Calculated properties

crystal, case, theory, result
the gas-phase reaction SnCl3(NMe2) → SnHCl3 + MeN=CH2, -, PBE0-D3(BJ), "transition-state imaginary wavenumber (magnitude) 944 cm-1; d_TS(C-H), breaking bond 1.744 Å; d_TS(Sn-N), breaking bond 2.149 Å; forming Sn-H bond length in the transition state 1.920 Å"
gas-phase reaction SiPh(OMe)3 + NH3 → SiPh(NH2)(OMe)2 + MeOH, -, PBE0-D3(BJ), "transition-state imaginary wavenumber (magnitude) 1114 cm-1; d_TS(N-H), breaking bond 1.275 Å; d_TS(Si-O), breaking bond 1.949 Å; forming O-H bond length in the transition state 1.197 Å; forming Si-N bond length in the transition state 1.875 Å"
gas-phase reaction Hf(NiPr2)(OMe)3 → Hf(NHiPr)(OMe)3 + propene, -, PBE0-D3(BJ), "transition-state imaginary wavenumber (magnitude) 784 cm-1; d_TS(C-H), breaking bond 1.734 Å; d_TS(N-C), breaking bond 1.572 Å; forming N-H bond length in the transition state 1.128 Å"
the gas-phase reaction SiH4 → SiH2 + H2, -, PBE0-D3(BJ), transition-state imaginary wavenumber (magnitude) 1111 cm-1; shortest Si-H distance in the transition state (breaking bond) 1.524 Å; longest Si-H distance in the transition state (breaking bond) 1.636 Å; length of the incipient H-H bond at the saddle point 1.157 Å
gas-phase reaction AlMe2(vinyl) → AlHMe2 + C2H2, -, PBE0-D3(BJ), "transition-state imaginary wavenumber (magnitude) 619 cm-1; d_TS(C-H), breaking bond 1.892 Å; d_TS(Al-C), breaking bond 2.152 Å; forming Al-H bond length in the transition state 1.648 Å"
gas-phase reaction Zr(NHtBu)(NMe2)3 → Zr(NH2)(NMe2)3 + Me2C=CH2, -, PBE0-D3(BJ), "transition-state imaginary wavenumber (magnitude) 1001 cm-1; d_TS(C-H), breaking bond 1.699 Å; d_TS(N-C), breaking bond 1.549 Å; forming N-H bond length in the transition state 1.142 Å"
gas-phase reaction Al(iPr)3 + NH3 → Al(iPr)2(NH2) + C3H8, -, PBE0-D3(BJ), "transition-state imaginary wavenumber (magnitude) 1427 cm-1; d_TS(N-H), breaking bond 1.304 Å; d_TS(Al-C), breaking bond 2.179 Å; forming C-H bond length in the transition state 1.460 Å; forming Al-N bond length in the transition state 1.931 Å"
gas-phase reaction Co(acac)3 + H2O → Co(OH)(acac)2 + Hacac, acac: acetylacetonato, ωB97M-V, "transition-state imaginary wavenumber (magnitude) 801 cm-1; d_TS(O-H), breaking bond 1.296 Å; d_TS(Co-O), breaking bond 2.033 Å; forming O-H bond length in the transition state 1.146 Å; forming Co-O bond length in the transition state 1.896 Å"
gas-phase reaction Zn(OtBu)2 + H2S → Zn(OtBu)(SH) + tBuOH, -, PBE0-D3(BJ), "transition-state imaginary wavenumber (magnitude) 500 cm-1; d_TS(S-H), breaking bond 1.493 Å; d_TS(Zn-O), breaking bond 1.868 Å; forming O-H bond length in the transition state 1.420 Å; forming Zn-S bond length in the transition state 2.490 Å"
gas-phase reaction As(NiPr2)3 → AsH(NiPr2)2 + iPrN=CMe2, -, PBE0-D3(BJ), "transition-state imaginary wavenumber (magnitude) 592 cm-1; d_TS(C-H), breaking bond 1.223 Å; d_TS(As-N), breaking bond 2.290 Å; forming As-H bond length in the transition state 1.920 Å"
the gas-phase reaction GaMe3 + NH3 → GaMe2(NH2) + CH4, -, PBE0-D3(BJ), "transition-state imaginary wavenumber (magnitude) 1495 cm-1; d_TS(N-H), breaking bond 1.332 Å; d_TS(Ga-C), breaking bond 2.266 Å; forming C-H bond length in the transition state 1.415 Å; forming Ga-N bond length in the transition state 1.996 Å"
gas-phase reaction Sr(iPr-amd)2 + H2O → Sr(OH)(iPr-amd) + HiPr-amd, "iPr-amd: N,N'-diisopropylacetamidinato", PBE0-D3(BJ), "transition-state imaginary wavenumber (magnitude) 722 cm-1; d_TS(O-H), breaking bond 1.185 Å; d_TS(Sr-N), breaking bond 2.828 Å; forming N-H bond length in the transition state 1.314 Å; forming Sr-O bond length in the transition state 2.402 Å"
gas-phase reaction SeH(OMe) → SeH2 + HCHO, -, ωB97M-V, "transition-state imaginary wavenumber (magnitude) 1228 cm-1; d_TS(C-H), breaking bond 1.283 Å; d_TS(Se-O), breaking bond 2.308 Å; forming Se-H bond length in the transition state 1.881 Å"
the gas-phase reaction Nb(NtBu)(OiPr)3 → Nb(NtBu)(OH)(OiPr)2 + propene, -, PBE0-D3(BJ), "transition-state imaginary wavenumber (magnitude) 1622 cm-1; d_TS(C-H), breaking bond 1.272 Å; d_TS(O-C), breaking bond 2.085 Å; forming O-H bond length in the transition state 1.413 Å"
the gas-phase reaction Ru(acac)3 + HF → RuF(acac)2 + Hacac, acac: acetylacetonato, PBE0-D3(BJ), "transition-state imaginary wavenumber (magnitude) 154 cm-1; d_TS(F-H), breaking bond 0.983 Å; d_TS(Ru-O), breaking bond 2.775 Å; forming O-H bond length in the transition state 1.397 Å; forming Ru-F bond length in the transition state 2.448 Å"
gas-phase reaction BBr3 + HF → BFBr2 + HBr, -, PBE0-D3(BJ), "transition-state imaginary wavenumber (magnitude) 876 cm-1; d_TS(F-H), breaking bond 1.160 Å; d_TS(B-Br), breaking bond 2.195 Å; forming Br-H bond length in the transition state 1.695 Å; forming B-F bond length in the transition state 1.526 Å"